## Mg3Nb6O11 (P-3m1)
DD-RSH-CAM with spin-orbit coupling results
computed E_gap: 1.5 eV

## Bi4SnTe7 (No. 164)
vdW-DF3-opt2 results
ρ: 7.49 g/cc
signed distance to the hull of all other phases (positive above): 0 meV/atom

## Ba8La15O32Ti (No. 12)
HSE06 results
enthalpy of formation: -3.2 eV/atom

## Cu3Dy4Sb8 (No. 121)
r²SCAN results
atomic volume: 24 A^3/atom

## In4Pt4Y (No. 194), (0001) facet, slab: large
r²SCAN results
r²SCAN ΔE_ads(H): -0.19 eV
r²SCAN adsorption energy of CO: -0.885 eV
r2SCAN adsorption energy of H relative to that of CO: 0.69 eV

## V3Mn2Ru (P4/mmm), (102) surface
r²SCAN results
work function: 4.2 eV

## AlCdCuTe3 (No. 8)
HSE06+D3 results
net magnetic moment μ: 0.0 μ_B/atom

## Co5Nb (No. 216), (111) facet, slab: large
r²SCAN results
r²SCAN ΔE_ads(C): 1.99 eV
r²SCAN ΔE_ads(O): -1.51 eV
E_ads(C) − E_ads(O) (r2SCAN): 3.503 eV

## ordered RhIn0.2Ga0.8 (No. 123)
r²SCAN results
enthalpy of formation: -0.7 eV/atom

## Ca2SiZn5 (No. 38)
r²SCAN results
enthalpy of formation: -0.3 eV/atom

## ordered CdSiAs1.5P0.5 (No. 5)
r²SCAN results
electronic contribution to the dielectric constant from r2SCAN: 10.89

## CdIn2Se4 (No. 121)
r2SCAN+rVV10 results
ρ: 5.50 g/cc
signed distance to the hull of all other phases (positive above): -23 meV/atom
E_coh per atom: 3.20 eV/atom
expt.: CdIn2Se4 (P-42m): density 5.54 g/cm³ (direct experimental density, not x-ray)